When a S atom occupying a Se lattice site (site 1 of 3) in a sheet of gallium(II) selenide (1 in 18) is calculated with HSE06 hybrid DFT, the valence band maximum below the vacuum level is 6.06 eV.

When the BiInS3 (001) surface (Pnma, no. 62) (6.5 Å film) is calculated with HSE06 hybrid DFT, the valence band maximum below the vacuum level is 6.47 eV.

When the Li2MgZnN2 (11-20) surface (R3m, no. 160) (6.9 Å film) is calculated with SCAN+rVV10, the valence band maximum below the vacuum level is 3.43 eV.

We ran r2SCAN+D3(BJ) on the CaGeSeO6 (11-20) surface (P312, no. 149) (7.3 Å film) and found that its valence band maximum below the vacuum level is 7.41 eV.

We ran HSE06 hybrid DFT on the In2AlP3 (110) surface (Cmc21, no. 36) (4.0 Å film) and found that its valence band maximum below the vacuum level is 6.12 eV.

We ran DFT-LDA on a two-dimensional (2D) nanosheet of GaAlSe3 and found that its valence band maximum below the vacuum level is 6.25 eV.

We ran DFT-LDA on the CsHSe (11-20) surface (R3m, no. 160) (14.0 Å film) and found that its valence band maximum below the vacuum level is 4.22 eV.

We ran HSE06 hybrid DFT on a neutral Cl vacancy (2-fold site) in a sheet of AgAuCl4 (36-atom cell) (remark: doubtful) and found that its valence band maximum below the vacuum level is 7.70 eV.

We ran HISS on a two-dimensional (2D) nanosheet of La2SeF2Cl2 (R-3m, no. 166) (2 layers) and found that its valence band maximum below the vacuum level is 7.72 eV.

When the (100) surface of Li4CuNCl2 (Immm) (3.6 Å film) is calculated with HSE06 hybrid DFT, the valence band maximum below the vacuum level is 5.21 eV.

When a sheet of ZrS2Br2 (C2/m) (1 layer) is calculated with rVV10, the valence band maximum below the vacuum level is 6.31 eV.

When a sheet of Ga3SeS2 (Cm) (1 layer) is calculated with HSE06+D3(BJ) (remark: doubtful), the valence band maximum below the vacuum level is 6.49 eV.